Computed values

| compound | method | remark | energy change on exchange with a surface atom [eV] |
|---|---|---|---|
| Al/Cu(100) (single adatom, 1.5% biaxial tensile strain) | r²SCAN+rVV10 | - | -0.171 |
| single W atom adsorbed on Ag(110) | r²SCAN+rVV10 | the adatom is metastable, as it's lower once it enters or rearranges the surface | -0.622 |